DFT results

Crystal	Case	Method	Remark	Free-radical CH3 binding energy (positive for binding), total charge 0 unchanged [eV]	Eb relative to an isolated CH3 radical (positive if bound), EF at midgap of Si [eV]	Passivation energy relative to a free CH3 radical (positive for binding), EF at the conduction-band edge of Si [eV]
CH3-decorated Si dangling bond with three Si back-bonds near the HfO2/Si(001) interface	0.6 Å into the Si from interface 1, the upper (001) face of Si against HfO2	DFT-HSE06	one site in one model; the site was built around H, so may be tight; a lower structure may be missing; its depth differs with its charge; not checked against measurements	2.04	2.04	1.76